Computed values

Crystal, System, Functional, Remark, Energy relative to the bulk wurtzite (P63mc) phase and free H2O at 0 K [meV per cation], Energy of the crystal that it was cut from relative to the bulk wurtzite (P63mc) phase [meV per cation]
free-standing rock-salt (Fm-3m) GaN(110) slab with 10 cation layers, "2×2 slab, coverage of 5 H2O per 50 Å² on each face", LDA on r²SCAN+rVV10 geometries, not checked against measurements, 452.3, 872.5